Simulation summary

Compound; Symmetry; Case; Theory; Electron affinity [eV]
C4 Pd1 Pt1 Rb4; C2/m; (010) surface, 8.0 Å thick; HSE06@PBE; 1.7